Calculated properties

Q: What does DFT (LDA) give for the (110) surface of CoNiSi4 (I41/amd) (3.8 Å film)?
A: The work function Φ is 4.8 eV.

Task: estimate the DFT-PBEsol result for a neutral Sb vacancy (site 1 of 2) in Ga2PSb (R3m) (32-atom cell, from the pure elements) (remark: doubtful: it includes the strain energy of another functional's geometry).
Answer: formation enthalpy 2.5 eV

Task: estimate the DFT-PBEsol result for In3Al3Sb2P2As2 (#8).
Answer: calculated bandgap energy 0.5 eV

Q: What does DFT-r2SCAN give for Ni?
A: The total magnetic moment per atom is 0.7 μ_B/atom.
Experiment gives it a saturation moment per atom of 0.6 μB (bulk value).

Task: estimate the PET-OMat-S (machine-learned potential) result for a (11-20)-oriented Y2GaInN4 surface (#166) (6.7 Å film).
Answer: surface energy γ 1.3 J m⁻²

Task: estimate the MS2 result for a (110)-oriented film of CuCl (about 9 Å thick, with I for the outermost Cl).
Answer: ionisation energy 4.7 eV

Task: estimate the DFT-PBEsol result for a (11-20)-oriented BaCd2P2 surface (#164) (8.9 Å film) (remark: doubtful: it includes the strain energy of another functional's geometry).
Answer: surface energy γ 0.7 J m⁻²

Task: estimate the DFT-r2SCAN result for a (110)-oriented LaB6 surface (#221) (8.8 Å film).
Answer: mean distance to the closest neighbouring atom 1.870 Å, film thickness (nucleus to nucleus) 7.586 Å and closest atom–atom distance 1.659 Å

Q: What does DFT-HSE06 give for a two-dimensional crystal of α-GaGeTe (2 layers)?
A: The calculated bandgap energy is 1.1 eV.

Task: estimate the PET-MAD-S 1.6 (machine-learned potential) result for PtPdTe4 (#12).
Answer: GH 22.75 GPa and modulus of elasticity (Hill average) 57.06 GPa

Q: What does DFT-PBE give for Ti substituting for Mo (6-fold site) in Nb3Mo3Al2C4 (P-3m1) (16.7% Ti)?
A: The electronic density of states near the Fermi level (within about 0.4 eV) is 0.438 states/eV per atom.

Q: What does PBE+rVV10L give for a two-dimensional crystal of HgSiCSe (#160) (3 layers)?
A: The work function Φ is 4.1 eV.